DFT results

Compound & Method & net change in energy since the start [eV] \\
\hline
Si: silicon with 1 B and 3 N added, and 3 Si removed, structure 2f87d0 & r²SCAN & -0.89 \\
Al2O3: the α-Al2O3(0001) surface with 1 C, 1 F, 1 O and 1 H added, structure 200db0 & r²SCAN & -0.89 \\
HfO2: polar orthorhombic HfO2 with 1 N, 1 Y and 1 H added, and 1 Hf and 1 O removed, in charge state −1, structure 8a64a1 & r²SCAN & -0.89 \\